Computed values

formula	space group	case	theory	remark	result
ordered W₀.₂₅Mo₀.₇₅S₀.₂₅Te₁.₇₅	Cm, monoclinic	neutral Te vacancy (V_Te) (site 3 of 7), 24-atom cell, μ_i = μ_i(pure element)	GAM	doubtful: it includes the strain energy of another functional's geometry	defect formation energy 2.21 eV
In₂Pd₄SnSbBi₂	Cm, monoclinic	-	SOGGA	-	E_form -0.37 eV atom⁻¹